Simulation summary

At the r2SCAN level, an In atom (neighbours O at 2.04, 2.21, 2.23, 2.30 and 2.35 Å; H at 1.93 Å; nearest metal Ga at 3.00 Å; 1.93 Å from the defect) at an O vacancy holding one H (charge 0; as H on metal; the missing O was bonded to 3 In and 1 Ga; nearest metals Ga at 1.8 Å, In at 2.4 Å, In at 2.5 Å, In at 2.6 Å and Ga at 3.4 Å) in amorphous InGaZnO_x (In/Ga/Zn molar ratio 2/1/2) (remark: a learned potential made the glass; it may ionize in a larger cell; this form is never the stable one in HSE06) shows a s contribution to the local spin moment in the PAW sphere of 0.003 electrons, an α minus β p-electron population in the atom's PAW sphere of 0.005 electrons and a l = 2 spin population in the atom's PAW augmentation sphere of 0.002 electrons.

At the LAK on r2SCAN geometries level, an O atom (neighbours Ga at 1.85 Å (which has 4 O), In at 2.18 Å (6 O), In at 2.26 Å (6 O), In at 2.64 Å (4 O); 2.97 Å from the defect) at an O vacancy (charge +1; the missing O was bonded to 2 In and 1 Ga; nearest metals In at 1.9 Å, In at 2.0 Å, Ga at 2.6 Å, Ga at 2.7 Å and In at 3.5 Å) in InGaZnO$_{4}$ in the amorphous phase (remark: a learned potential made the glass) shows a s contribution to the local spin moment in the PAW sphere of 0.004 electrons and an α minus β p-electron population in the atom's PAW sphere of 0.038 electrons.

At the r2SCAN level, an In atom (neighbours O at 2.05, 2.09, 2.11, 2.14 and 2.18 Å; nearest metal Zn at 3.03 Å; 4.65 Å from the defect) at an O vacancy (charge +1; the missing O was bonded to 1 In and 2 Ga; nearest metals Ga at 1.8 Å, Ga at 1.8 Å, In at 2.3 Å, Zn at 3.1 Å and Ga at 3.4 Å) in amorphous InGaZnO_x (In/Ga/Zn molar ratio 1/1/2) (remark: a learned potential made the glass; this form is never the stable one in HSE06) shows a s contribution to the local spin moment in the PAW sphere of 0.002 electrons, an α minus β p-electron population in the atom's PAW sphere of 0.002 electrons and a l = 2 spin population in the atom's PAW augmentation sphere of 0.002 electrons.

At the HSE06 on r2SCAN geometries level, an O atom (neighbours Zn at 1.98 Å (which has 4 O), Zn at 1.99 Å (5 O), Zn at 2.04 Å (4 O), In at 2.20 Å (5 O); 2.46 Å from the defect) at interstitial H (charge 0; as H on metal; nearest metals Zn at 1.7 Å, In at 2.5 Å, Zn at 3.1 Å, In at 3.1 Å and In at 3.3 Å) in amorphous InGaZnO_x (In/Ga/Zn molar ratio 5/1/6) (remark: a learned potential made the glass; the structure isn't a minimum in HSE06; this form is never the stable one in HSE06) shows a s contribution to the local spin moment in the PAW sphere of 0.005 electrons and an α minus β p-electron population in the atom's PAW sphere of 0.099 electrons.

At the HSE06 on r2SCAN geometries level, an H atom (neighbours Zn at 1.73 Å (which has 4 O), Zn at 2.00 Å (4 O); nearest O at 2.56 and 2.62 Å) with the most spin in its sphere at interstitial H (charge 0; as H on metal; nearest metals Zn at 1.7 Å, Zn at 2.0 Å, Ga at 3.0 Å, Ga at 3.1 Å and Ga at 3.1 Å) in amorphous Ga-Zn oxide (Ga:Zn = 1:1) (remark: a learned potential made the glass; this form is never the stable one in HSE06) shows a s contribution to the local spin moment in the PAW sphere of 0.242 electrons.

At the r2SCAN level, an In atom (neighbours O at 2.05, 2.14, 2.39 and 2.49 Å; nearest metal Ga at 3.24 Å; 2.65 Å from the defect) with the most spin in its sphere at an O vacancy holding one H (charge 0; as H on metal; the missing O was bonded to 2 In and 1 Ga; nearest metals Ga at 1.8 Å, In at 2.3 Å, In at 2.6 Å, In at 3.7 Å and In at 3.7 Å) in amorphous In-Ga-O with In:Ga = 1:1 (remark: a learned potential made the glass; it may ionize in a larger cell; this form is never the stable one in HSE06) shows a s contribution to the local spin moment in the PAW sphere of 0.225 electrons, an α minus β p-electron population in the atom's PAW sphere of 0.062 electrons and a l = 2 spin population in the atom's PAW augmentation sphere of -0.002 electrons.

According to HSE06 on r2SCAN geometries, a Ga atom (neighbours O at 1.82, 1.84 and 1.86 Å; nearest metal Zn at 2.81 Å; 1.65 Å from the defect) with the most spin in its sphere at an O vacancy (charge +1; the missing O was bonded to 1 In, 1 Ga and 1 Zn; nearest metals Ga at 1.7 Å, In at 2.0 Å, Zn at 2.3 Å, In at 3.2 Å and Zn at 3.4 Å) in amorphous InGaZnO_x (In/Ga/Zn molar ratio 4/2/3) (remark: a learned potential made the glass; this form is never the stable one in HSE06) has a s contribution to the local spin moment in the PAW sphere of 0.060 electrons, an α minus β p-electron population in the atom's PAW sphere of 0.094 electrons and a l = 2 spin population in the atom's PAW augmentation sphere of 0.010 electrons.

According to LAK on r2SCAN geometries, an O atom (neighbours Zn at 1.98 Å (which has 3 O), Zn at 1.99 Å (4 O), Zn at 2.01 Å (4 O), Zn at 2.07 Å (4 O); 2.41 Å from the defect) at an O vacancy holding two H (charge +1; as two H on metals; the missing O was bonded to 2 Ga and 1 Zn; nearest metals Ga at 1.7 Å, Zn at 1.8 Å, Ga at 2.9 Å, Zn at 3.5 Å and Zn at 3.5 Å) in amorphous Ga-Zn oxide (Ga:Zn = 1:5) (remark: a learned potential made the glass; this form is never the stable one in HSE06) has a s contribution to the local spin moment in the PAW sphere of 0.005 electrons and an α minus β p-electron population in the atom's PAW sphere of 0.123 electrons.